Simulation summary

- nitrogen vacancy near the interface of (1-100)-oriented GaN with Si3N4, interface 2, depth 1.3 Å into a-Si3N4, 3 silicon neighbors: HSE06 (remark: one site in one model) net spin moment of the cell at charge +1 0.00 Bohr magnetons, shortest Si···Si separation across the vacancy, charge state +1 2.60 Å
- clean Ge(001)-2×1, reaction AsH2C(CH3)3(g) → AsHC(CH3)3* + H* (dissociative adsorption; AsHC(CH3)3 goes to the Ge atom and H to the Sn atom) at the two atoms of one dimer (bare Ge and bare Sn), 2.56 nm² cell: transition-state theory on RPBE//r²SCAN+rVV10 (remark: r2SCAN+rVV10 missed its lab check on barriers) log10 of the rate constant in s⁻¹ from the adsorbed state at 300 °C 5.5, log10 of the rate constant in s⁻¹ from the adsorbed state at 400 °C 6.6, log10 of the rate constant in s⁻¹ from the adsorbed state at 500 °C 7.4
- MFM capacitor at V = 0 (film: Pca21 HfO2 (001), both electrodes: W (110)), thickness 10 cation planes, electrode bcc W matched to the film lattice, ideal abrupt monodomain model, polarization measured from the cubic fluorite reference, numbering starts at the interface that P points away from: r²SCAN+rVV10 (remark: not checked against measurements) N(E_F) in cation plane 1 0.11 per eV per cation, N(E_F) in cation plane 2 0.0057 per eV per cation, N(E_F) in cation plane 3 0.00027 per eV per cation, N(E_F) in cation plane 4 1.7e-05 per eV per cation, N(E_F) in cation plane 5 1.4e-06 per eV per cation, N(E_F) in cation plane 6 3.8e-06 per eV per cation
- amorphous In-Ga-O with In:Ga = 3:1, O atom (bonded to 4 In at 2.11 to 2.25 Å), melt-quench model no. 7, without defects: r²SCAN with semicore states (remark: such values missed their lab check; a learned potential made the glass) ¹⁷O quadrupole coupling C_Q (eQV_zz/h) 3.57 MHz
- bare wurtzite ZnO(10-10) surface, Al atom (in C2H6Al; bonded to 2 C, and to 2 O of the surface) of the adsorbed product of the step AlMe3 → AlMe2* + Me*, coverage 0.75 × 10¹⁴ cm⁻²: PBEsol ΔSCF on r²SCAN+rVV10 geometries (remark: not checked against measurements; the product may have lower forms) Al 2p3/2 binding energy shift relative to Al bonded to 3 C in gas-phase trimethylaluminum -0.84 eV
- hexagonal silicon in P6_3/mmc, hexagonal, hexagonal-diamond structure, in shear on (10-10) along [-12-10], other stresses relaxed: r2SCAN E_strain at shear strain γ = 1.4% 0.9 meV/atom, E_strain at shear strain γ = 3.5% 5.6 meV/atom, E_strain at shear strain γ = 7% 22.3 meV/atom, E_strain at shear strain γ = 10.5% 48.9 meV/atom, E_strain at shear strain γ = 14% 83.5 meV/atom, E_strain at shear strain γ = 17.5% 124.9 meV/atom
- a-WO3, reaction W-O + H2S → W-SH + H-O of one molecule with one W-O bond, at one 1.7 Å bond picked for a low transition state, with the attacked W bonded to 4 O, and the leaving O to 1 W: PBE0-D3(BJ) on r²SCAN+rVV10 geometries (remark: barely checked against measurements; a learned potential made the glass; other bonds change too; its cells are open ones, with large voids; probably about 0.2 eV too low, to judge by coupled cluster on molecules; the search is unsure in glasses with a metal; the attacked bond doesn't fully break) E(TS) − E(free molecule) − E(empty glass) -0.17 eV
- RuAl(110) with 4.0 F per nm² on its terrace, etch step *RuF + *F → RuF2(g) (the Ru is an adatom, and takes F from the terrace), in-plane supercell area: 1.00 nm2: transition-state theory on r²SCAN+rVV10 (remark: not checked against measurements; r2SCAN+rVV10's magnetism here may be an artefact; the products lie above the transition state) base-10 logarithm of the rate constant over the barrier, in s⁻¹, at 25 °C -5.8, base-10 logarithm of the rate constant over the barrier, in s⁻¹, at 250 °C 2.3, base-10 logarithm of the rate constant over the barrier, in s⁻¹, at 600 °C 6.7
- clean Cu(111) surface, C atom (bonded to H and C, and to 3 Cu of the surface; one of 2 alike) of intact adsorbed C2H2, coverage 1.14 × 10¹⁴ cm⁻²: r²SCAN+rVV10 bonded C–H distance 1.09 Å, bonded C–C distance 1.37 Å, d_min(C_ads–Cu_surf) 2.02 Å, maximum bond length r_max(C–Cu_surf) 2.09 Å, vertical position with respect to the top non-H surface atom prior to adsorption 1.5 Å
- α-cristobalite SiO2(101) with a surface Si-CH3 density of 4.9 nm⁻², etch step (*O)3Si(CH3) + HF(g) + HF(g) → (*O)2SiF(CH3) + *OH + HF(g) (HF breaking the Si-O back bond, with a second HF as the proton's relay), lateral cell size: 1.63 nm²: HSE06-D3(BJ)//r²SCAN+rVV10 with a ωB97M-V cluster correction (remark: r2SCAN+rVV10 missed its lab check on barriers; a higher saddle may lie on the way; the saddle covers only a later part of the step) activation barrier relative to the adsorbed reactants 1.32 eV, E_TS (relative to separated reactants) 0.49 eV
- gas-phase reaction Si(CH3)2(OCH3)2 + CH3OH → Si(CH3)(OCH3)3 + CH4: r²SCAN-D4//ωB97X-D3(BJ) (remark: the same calculation in ωB97M-V missed its lab check on activation energies) enthalpy barrier at 298 K with respect to the free reactants on the singlet potential energy surface 148.2 kJ/mol
- amorphous In-Ga-O with In:Ga = 1:1, O atom (bonded to 2 In and 2 Ga at 1.89 to 2.31 Å), melt-quench model no. 8, without defects: r²SCAN with semicore states (remark: such values missed their lab check; a learned potential made the glass; the sign means little, as η is near 1) ¹⁷O quadrupole coupling C_Q (eQV_zz/h) 2.99 MHz
- nitrogen vacancy with an added hydrogen atom near the interface of Si3N4 deposited on the polar faces of Al0.25Ga0.75N, depth 1.4 Å in Al0.25Ga0.75N from interface 1 between metal-polar (0001) Al0.25Ga0.75N and Si3N4: HSE06 (remark: one site in one model; a metastable level; the passivant doesn't stay bonded at the defect; its depth differs with its charge; this method missed its lab check) +4/+3 CTL relative to the Al0.25Ga0.75N VBM 0.45 eV, +3/+2 CTL relative to the Al0.25Ga0.75N VBM 0.19 eV
- an α-In2Se3-type monolayer of GaInSe3 (Se-Ga-Se-In-Se from the bottom), the polar form is the one with its fourfold metal below, in the reversed form with its fourfold metal above, on the polar form's lattice: PBEsol with spin-orbit coupling (remark: not checked against measurements) E_v relative to the top-surface vacuum level (maximum at k = 0.38 × ΓM from Γ) -5.179 eV, CBM at Γ vs. vacuum (top surface) -4.121 eV
- gaseous Zr(SiH3)(OMe)3, name: trimethoxo(silyl)zirconium: G0W0@ωB97X-D3(BJ)//ωB97X-D3(BJ) (remark: not checked against measurements) binding energy of occupied level 7, counted from the highest, with levels of like energy grouped 15.5 eV, binding energy of occupied level 8, counted from the highest, with levels of like energy grouped 15.7 eV, binding energy of occupied level 9, counted from the highest, with levels of like energy grouped 15.7 eV, binding energy of occupied level 10, counted from the highest, with levels of like energy grouped 16.6 eV, binding energy of occupied level 11, counted from the highest, with levels of like energy grouped 22.0 eV, binding energy of occupied level 12, counted from the highest, with levels of like energy grouped 30.1 eV
- amorphous In-Zn-O with In:Zn = 1:2, O atom (neighbours Zn at 1.97 Å (which has 4 O), In at 2.10 Å (6 O), In at 2.14 Å (5 O), In at 2.40 Å (6 O)), quenched structure 1, no defects, broadening of 1 eV, energy axis shifted so the ZnO peak matches experiment: r²SCAN with a full core hole (remark: such values missed their lab check; a learned potential made the glass) O K-edge absorption threshold (taken at a cross-section of 0.25 Mb) 531.75 eV, normalized first moment of the O K-edge XAS spectrum over 528–548 eV 538.46 eV, photon energy of the 1st of 3 absorption maxima at the oxygen K edge 533.4 eV, O K-edge NEXAFS peak energy (2nd peak out of 3) 537.2 eV, oxygen K-edge NEXAFS peak position (3rd peak out of 3) 544.1 eV